Compound, Symmetry, Method, Result
GaCoSc, "Cmcm, no. 63", PBEsol, magnetic moment 0.0 Bohr magnetons per atom
Sn2FeS5, "C2221, no. 20", r2SCAN, computed E_g (direct) 0.77 eV